| formula | symmetry | case | method | remark | result |
|---|---|---|---|---|---|
| β-Ga2O3 | C2/m | substitutional Mo on the Ga site, Ga site type: 6 × O at mean 2.00 Å, spin polarization 2 μB at q = +1 and 3 μB at q = 0 | r2SCAN | the host also self-traps holes; such barriers missed their lab check, and real ones can be far lower | Marcus capture barrier (hole capture at charge 0) 0.61 eV |
| HfZrO4 | Pc | C on O's site, on the O site with 2 Hf + 2 Zr neighbours at a mean 2.19 Å, net spin 0 μB at charge +2 and 1 μB at charge +1, in a metastable form at charge +1 | DD-r2SCAN | it has rearranged away from the named sites; one charge is never the lowest (negative U) | transition level above valence band (+2/+1) 4.75 eV; transition level below conduction band (+2/+1) 1.58 eV |
| amorphous In2O3 (a-In2O3) | - | In atom (bonded to 6 O; 3.51 Å from the defect) at an O vacancy (charge +2; the missing O was bonded to 4 In; nearest metals In at 2.1 Å, In at 2.3 Å, In at 2.6 Å, In at 2.7 Å and In at 3.3 Å) | r2SCAN | such values missed their lab check, which had only other elements; a learned potential made the glass | quadrupole coupling C_Q of ¹¹⁵In 146 MHz; field-gradient asymmetry η 0.47 |
| Co(CO)3(NO)* → Co(CO)2(NO)* + CO* on H-precovered (12.8 nm⁻²) Co/Si-terminated CoSi(100) | - | slab area 1.17 × 10⁻¹⁴ cm² per cell | harmonic transition-state theory on RPBE//rev-vdW-DF2 | the layer rearranges into a higher form than its reference, and a lower one may exist; the barrier may be far too high, as the top wasn't joined to the reactant; no saddle, as the path falls straight to the products; may be too fast, as any rise to the separated fragments isn't counted | log10 of the reaction probability per collision from the gas (300 °C, if the layer doesn't block it) -20.7 |
| bixbyite Dy2O3 | - | substitutional Re on the Dy site, Wyckoff 8a site, 6-fold coordinated by O, mean neighbour distance 2.28 Å | r2SCAN | - | Bader charge of the Re atom (defect charge +4) 3.09 e; Bader charge of the Re atom (defect charge +3) 2.82 e; Bader charge of the Re atom (defect charge +2) 2.54 e; Bader charge of the Re atom (defect charge +1) 2.20 e; Bader charge of the Re atom (defect charge 0) 1.74 e; Bader charge of the Re atom (defect charge -1) 1.26 e |
| zinc-blende AsGa | F-43m | substitutional S on the As site paired with an As monovacancy, μ_tot(q = +1) = 1 μB, μ_tot(q = 0) = 0 μB | HISS | one charge is never the lowest (negative U); such values missed their lab check | relaxation energy (charge 0, from the geometry of charge +1) 0.43 eV |
| indium vacancy (V_In) close to the interface of arsenic-terminated In0.5Ga0.5As(001) with Al2O3 | - | 2.3 Å into the In0.5Ga0.5As from interface 2, the lower As-terminated (001) face of In0.5Ga0.5As against Al2O3, at a site bonded to 4 As, Fermi level at the VBM of In0.5Ga0.5As, against tetragonal In | HSE06 | one site in one model; the defect moves or rebonds away from this site; a hybrid's energy for a metal is a doubtful reference; not checked against measurements | formation energy (charge +1) 1.56 eV; formation energy (charge 0) 2.42 eV; formation energy (charge -1) 3.29 eV |
| reaction Al(N(CH3)2)3I* → Al(N(CH3)2)3* + I* on Al/Cu-terminated θ-CuAl2(101) | - | - | r2SCAN+rVV10//rev-vdW-DF2 | the same calculation in rev-vdW-DF2 missed its lab check | activation barrier from the adsorbed reactant 0.63 eV |
| amorphous In-Ga-Zn oxide (In:Ga:Zn = 1:2:1) | - | Zn atom (bonded to 4 O; 3.44 Å from the defect) at interstitial H (charge +1; as a hydroxyl; nearest metals Ga at 2.4 Å, Zn at 2.6 Å, Ga at 2.7 Å, Ga at 3.3 Å and In at 3.4 Å) | r2SCAN | not checked against measurements; a learned potential made the glass; without the cell's charged background, about 0.2 eV higher per unit of positive charge; with the core hole its sign may differ | initial-state Zn 1s binding-energy shift (relative to its element's mean in the defect-free film) 0.45 eV; initial-state Zn 1s binding-energy shift (relative to the same atom without the defect) 0.13 eV |
| Ir(C2H4)(acac) on Ir(100) | - | acac: acetylacetonate | rev-vdW-DF2 | - | net Bader charge on the adsorbate -0.53 e; work function change on adsorption (one adsorbate per 1.86 nm²) -0.88 eV; highest harmonic wavenumber of the adsorbate 3100 cm-1 |
| gaseous Ru(C6H6)(C4H6) | - | name: (benzene)(butadiene)ruthenium | G0W0@ωB97X-D3(BJ)//ωB97X-D3(BJ) | not checked against measurements | binding energy of occupied level 25 (counted from the highest, with levels of like energy grouped) 26.9 eV |
| adsorbate-free hexagonal La2O3(0001) | - | band of the antisymmetric C-H stretch of CH3 bonded to N (the lower in wavenumber of 2 such; one mode per cell) at the reacting site after the step SiMe3(NMe2) → SiMe3* + NMe2*, computational cell 1.2 nm² in area | PBEsol | such values missed their lab check in r2SCAN+rVV10; the product may have lower forms | harmonic wavenumber 2880 cm-1 |
| the reaction Ru(PF3)5(g) + 15/2 CH3OH(g) → Ru(s) + 15/2 CO(g) + 5 PH3(g) + 15 HF(g) | - | - | optB88-vdW//rev-vdW-DF2 | this method missed its lab check, putting depositions too far uphill | reaction free energy with each gas at 1 bar (400 °C) -0.06 eV |
| initially bare Nb(110), after adsorbing 6.5 Br per nm² | - | removal of one surface atom as Nb(g), 0.92 nm² cell | rev-vdW-DF2//r2SCAN+rVV10 | not checked against measurements; an upper bound | removal energy (at the easiest site found, with any ligands taken from the surface) 8.68 eV |
| 4H-CSi | - | substitutional S on the C site paired with substitutional Ti on the Si site, 4H polytype, charge +1, spin 1/2, on the quasi-cubic site of C and the quasi-cubic site of Si, about Cs symmetry, nucleus: S with 3 Si at 2.17 to 2.19 Å and 1 Ti at 2.39 Å, part of the defect, 2.39 Å from the atom with the most spin | PBEsol on HSE06 geometries | not fully relaxed | quadrupole coupling eQVzz/h of ³³S 7.24 MHz; net spin on the atom (in its Voronoi cell) 0.041 electrons |
| HfO2 | Pca21 | substitutional Zr on the Hf site paired with substitutional Zr on the Hf site, charge -1, spin 1/2, about C1 symmetry, nucleus: Hf with 7 O at 2.06 to 2.23 Å, 3.51 Å from the atom with the most spin | DD-PBE0 on HSE06 geometries | hardly checked against measurements for such a metal; the electron may be partly the host's own; the isotropic part lacks core polarization | isotropic ¹⁷⁷Hf hyperfine coupling a 27.5 MHz; axial ¹⁷⁷Hf hyperfine coupling b (A∥ = a + 2b) -0.73 MHz |
| an O vacancy near the interface of amorphous Y2O3 on amorphous SiO2 | - | 4.3 Å into the amorphous SiO2 from interface 1, at a site bonded to 2 Si, Fermi level at the VBM of amorphous Y2O3, against O2 molecules | HSE06 | one site in one model; not checked against measurements | formation energy (charge +1) 4.92 eV; formation energy (charge 0) 5.42 eV |
| zinc-blende GaP | F-43m | Rh on Ga's site, net spin 2 μB at charge 0 and 3 μB at charge -1, in a metastable form at charge 0 | HISS | such values missed their lab check | emission width at 0 K (electron capture at charge 0) 0.17 eV; emission width at 0 K (hole capture at charge -1) 0.16 eV |
| wurtzite GaN | - | substitutional Ca on the Ga site paired with substitutional Sc on the Ga site, charge 0, spin 1/2, about C1 symmetry, nucleus: Ga with 4 N at 1.92 to 1.96 Å, 1.96 Å from the atom with the most spin, the higher in isotropic coupling's size of 2 such | r2SCAN on HSE06 geometries | the isotropic part lacks core polarization; in a test radical the isotropic part was over 25% off the all-electron value | isotropic ⁶⁹Ga hyperfine coupling a -90.2 MHz; axial ⁶⁹Ga hyperfine coupling b (A∥ = a + 2b) 2.09 MHz |
| α-Ga2O3 (R-3c) with Hf at 6.25% of the Ga positions and a dopant density of 2.6 × 10²¹ /cm³ | - | neutral dopants in a periodic supercell, undoped r2SCAN lattice parameters, without SOC | HSE06 on r2SCAN geometries | not checked against measurements | Fermi level above the conduction band edge 1.804 eV |
| single Ti self-adatom on Ti(0001) under 3% biaxial compression | - | - | r2SCAN+rVV10 | this method missed its lab check on metal adatoms; the clean slab's structure differs between functionals | adsorption energy from the free atom (negative if bound) -4.435 eV |
| wurtzite Al0.67Sc0.33N alloyed with Ca and Ti at 8.33% and 8.33% of the cation sites, respectively | - | fully relaxed, single Al24Sc16Ti4Ca4N48 SQS | HSE06 | the same calculation in r2SCAN+rVV10 missed its lab check; functionals disagree widely | electromechanical coupling kt² 27.7 % |
| clean GaAs(110) | - | reaction AsH3(g) → AsH2* + H* (dissociative adsorption; AsH2 goes to the Ga atom and H to the Bi atom) at two bonded surface atoms (bare Ga and bare Bi), 1.35 nm² cell | rev-vdW-DF2//r2SCAN+rVV10 | r2SCAN+rVV10 missed its lab check on barriers | activation barrier (from the adsorbed state) 0.94 eV; transition-state energy (relative to the separated reactants) 0.45 eV; reverse barrier 0.45 eV |
| Si(110):H (1 H per top Si) | - | etch step (*Si)(*SiH)2SiH + NF2(g) → (*Si)(*SiH)2Si• + NHF2(g) (NF2• taking H), simulation box with 1.25 nm² in-plane area | r2SCAN+rVV10 | - | change in the cell's outward dipole (at the transition state, from the surface before the step) -0.21 e Å; Hirshfeld charge of the reacting Si atom (at the transition state) 0.04 e; Hirshfeld charge of the reacting H atom (at the transition state) -0.03 e; Hirshfeld charge of the reacting N atom (at the transition state) 0.10 e; change in the cell's outward dipole (after the step, with any gaseous product gone, from the surface before the step) -0.01 e Å |